DFT results

With LAK on r²SCAN geometries, we obtain for ZnO (P63mc) with Bi on 2.78% of the Zn sites (1.2×10²¹ cm⁻³) (periodic array of neutral dopants, at the undoped r2SCAN lattice, no spin-orbit coupling) (remark: not checked against measurements) a VBM energy of the doped crystal relative to the pristine VBM, after alignment at the host cores of 0.003 eV, a spectral weight PKm(k) of the valence band edge state of 90 %, a bismuth character of the valence band edge of 0.0 %, a doping-induced conduction band edge shift (aligned at the host cores) of 0.348 eV, a conduction-band-edge spectral weight after doping of 76 % and a proportion of the CBM wavefunction residing on Bi of 6.0 %.